Simulation summary

* Hf2Si (space group I4/mcm, No. 140), cobalt-for-hafnium substitution, site fraction 1/16: r2SCAN a 6.491 Å, c-axis lattice parameter 5.175 Å, mean dopant-site bond length (CN = 15) 3.125 Å, change in cell volume per atom -1.933 %
* PtPdCu6 (space group P4/mmm, No. 123): r2SCAN a 3.681 Å, c-axis lattice parameter 7.351 Å